Computed values

Crystal; System; Theory; Remark; ¹⁷O quadrupolar coupling constant C_Q [MHz]
amorphous In-Ga-Zn-O (In:Ga:Zn = 1:3:2); O atom (bonded to 3 Ga at 1.84 to 1.94 Å), quenched structure 3, no defects; HSE06 on r²SCAN geometries; "such values missed their lab check; a learned potential made the glass"; 4.60